According to r²SCAN, Ru3VTa2 (space group Pmma) has a magnitude of CQ(V) of 1.27 MHz and a highest NQR transition frequency for V of 0.261 MHz.
At the r2SCAN+rVV10 level, LaBrCl2 (space group P21/m) shows a magnitude of CQ(Br) of 51.3 MHz and a highest NQR transition frequency for Br of 27.5 MHz.
At the r²SCAN level, Sc4Cu2AuZn (space group R-3m) shows a magnitude of CQ(Zn) of 1.91 MHz and a highest NQR transition frequency for Zn of 0.572 MHz.
At the r²SCAN level, Ir3BiBa2O12 (space group C2/m) shows a magnitude of CQ(Bi) of 304 MHz and a highest NQR transition frequency for Bi of 50.6 MHz.
According to r²SCAN, Y2NiPdAl4 (space group Amm2) has a magnitude of CQ(Pd) of 61.0 MHz and a highest NQR transition frequency for Pd of 18.1 MHz.
At the r²SCAN level, Pd3Mg2Sc3 (space group P63/mcm) shows a magnitude of CQ(Mg) of 0.980 MHz, a highest NQR transition frequency for Mg of 0.294 MHz, an electric field gradient Vzz at Pd of -5.90 ×10²¹ V/m², a η of the EFG at Pd of 0.92, a magnitude of CQ(Pd) of 94.2 MHz and a highest NQR transition frequency for Pd of 25.3 MHz.
According to r²SCAN, TaVGeC (space group P-6m2) has a magnitude of CQ(V) of 0.579 MHz, a highest NQR transition frequency for V of 0.124 MHz, an electric field gradient Vzz at C of 0.14 ×10²¹ V/m² and a η of the EFG at C of 0.00.
At the r²SCAN level, Ba2AlGe2 (space group Ibam) shows a magnitude of CQ(Al) of 3.43 MHz, a highest NQR transition frequency for Al of 1.01 MHz, an electric field gradient Vzz at Ge of -2.78 ×10²¹ V/m², a η of the EFG at Ge of 0.42, a magnitude of CQ(Ge) of 13.2 MHz and a highest NQR transition frequency for Ge of 2.16 MHz.
At the r²SCAN level, HfBa4O6 (space group R-3c) shows a magnitude of CQ(O) of 0.656 MHz and a highest NQR transition frequency for O of 0.182 MHz.
According to r2SCAN+rVV10, In3CuAs2Se2 (space group P-4m2) has a magnitude of CQ(As) of 10.9 MHz, a highest NQR transition frequency for As of 5.47 MHz, an electric field gradient Vzz at Se of -14.2 ×10²¹ V/m² and a η of the EFG at Se of 0.84.
According to r²SCAN, Mo3WVTi (space group P21/m) has a magnitude of CQ(V) of 0.508 MHz, a highest NQR transition frequency for V of 0.109 MHz, an electric field gradient Vzz at W of 7.32 ×10²¹ V/m² and a η of the EFG at W of 0.49.
According to r²SCAN, Hf2Ru3Ga2 (space group C2/m) has a magnitude of CQ(Ga) of 35.0 MHz and a highest NQR transition frequency for Ga of 17.5 MHz.
At the r2SCAN+rVV10 level, RbK2BiSe3 (space group P213) shows a magnitude of CQ(Bi) of 315 MHz, a highest NQR transition frequency for Bi of 52.5 MHz, an electric field gradient Vzz at Se of 31.7 ×10²¹ V/m² and a η of the EFG at Se of 0.08.
According to r²SCAN, Hf4TiZn (space group P4/mmm) has a magnitude of CQ(Zn) of 4.40 MHz and a highest NQR transition frequency for Zn of 1.32 MHz.
According to r²SCAN, CsSbTeO6 (space group P312) has a magnitude of CQ(Sb) of 59.3 MHz, a highest NQR transition frequency for Sb of 17.8 MHz, an electric field gradient Vzz at Te of 3.23 ×10²¹ V/m², a η of the EFG at Te of 0.00, an electric field gradient Vzz at O of 11.0 ×10²¹ V/m² and a η of the EFG at O of 0.84.
At the r²SCAN level, gittinsite (ZrCaSi2O7) shows a magnitude of CQ(Zr) of 26.7 MHz, a highest NQR transition frequency for Zr of 7.13 MHz, an electric field gradient Vzz at Si of 1.91 ×10²¹ V/m² and a η of the EFG at Si of 0.77.
At the r²SCAN level, AlMnHf2 (space group P4/mmm) shows a magnitude of CQ(Mn) of 15.1 MHz, a highest NQR transition frequency for Mn of 4.53 MHz, an electric field gradient Vzz at Al of -0.29 ×10²¹ V/m², a η of the EFG at Al of 0.00, a magnitude of CQ(Al) of 1.03 MHz and a highest NQR transition frequency for Al of 0.308 MHz.
At the r²SCAN level, GaPd2SrGe (space group P4/nmm) shows a magnitude of CQ(Ga) of 11.8 MHz and a highest NQR transition frequency for Ga of 5.88 MHz.
According to r2SCAN+rVV10, Ag3CsCl4 (space group Cmmm) has a magnitude of CQ(Cl) of 16.5 MHz and a highest NQR transition frequency for Cl of 9.47 MHz.
According to r²SCAN, BaGaPO (space group P3m1) has a magnitude of CQ(Ga) of 16.0 MHz, a highest NQR transition frequency for Ga of 8.00 MHz, an electric field gradient Vzz at P of -7.22 ×10²¹ V/m², a η of the EFG at P of 0.00, an electric field gradient Vzz at O of 7.12 ×10²¹ V/m² and a η of the EFG at O of 0.00.
At the r²SCAN level, MgY2LaN (space group P4/mmm) shows a magnitude of CQ(N) of 0.429 MHz and a highest NQR transition frequency for N of 0.322 MHz.
According to r²SCAN, BaMg2PdZn (space group P4/mmm) has a magnitude of CQ(Mg) of 16.7 MHz, a highest NQR transition frequency for Mg of 4.95 MHz, an electric field gradient Vzz at Pd of -4.77 ×10²¹ V/m², a η of the EFG at Pd of 0.00, a magnitude of CQ(Pd) of 76.1 MHz and a highest NQR transition frequency for Pd of 22.8 MHz.
According to r²SCAN, GdBaSi4N7 (space group P63mc) has a magnitude of CQ(Gd) of 106 MHz and a highest NQR transition frequency for Gd of 53.2 MHz.
At the r2SCAN+rVV10 level, C5H9NO3S (space group P-1) shows a magnitude of CQ(S) of 38.1 MHz and a highest NQR transition frequency for S of 21.1 MHz.
According to r²SCAN, HfHgGeO5 (space group C2/c) has a magnitude of CQ(Ge) of 21.4 MHz and a highest NQR transition frequency for Ge of 3.53 MHz.
According to r2SCAN+rVV10, Sb2AsTe (space group R-3m) has a magnitude of CQ(As) of 19.1 MHz, a highest NQR transition frequency for As of 9.57 MHz, an electric field gradient Vzz at Te of 8.14 ×10²¹ V/m² and a η of the EFG at Te of 0.00.
According to r2SCAN+rVV10, VKPS5 (space group C2/m) has a magnitude of CQ(V) of 6.28 MHz, a highest NQR transition frequency for V of 1.35 MHz, an electric field gradient Vzz at P of -1.95 ×10²¹ V/m² and a η of the EFG at P of 0.92.
At the r2SCAN+rVV10 level, BiTlLiRb (space group R3m) shows a magnitude of CQ(Li) of 0.180 MHz, a highest NQR transition frequency for Li of 0.090 MHz, an electric field gradient Vzz at Tl of -3.56 ×10²¹ V/m², a η of the EFG at Tl of 0.00, an electric field gradient Vzz at Bi of 16.7 ×10²¹ V/m² and a η of the EFG at Bi of 0.00.
According to r²SCAN, AlGa6Sr12 (space group Im-3) has a magnitude of CQ(Ga) of 21.9 MHz, a highest NQR transition frequency for Ga of 11.5 MHz and an electric field gradient Vzz at Al of 0.00 ×10²¹ V/m².
According to r²SCAN, TaCoAu2 (space group P4mm) has a magnitude of CQ(Co) of 28.8 MHz and a highest NQR transition frequency for Co of 6.18 MHz.
According to r2SCAN+rVV10, C15H19NO4S (space group P21) has a magnitude of CQ(S) of 46.1 MHz and a highest NQR transition frequency for S of 24.2 MHz.
At the r²SCAN level, Ga4RuNi2Sr (space group R-3m) shows a magnitude of CQ(Ni) of 1.80 MHz, a highest NQR transition frequency for Ni of 0.902 MHz, an electric field gradient Vzz at Ru of -1.92 ×10²¹ V/m², a η of the EFG at Ru of 0.00, a magnitude of CQ(Ru) of 21.3 MHz and a highest NQR transition frequency for Ru of 6.39 MHz.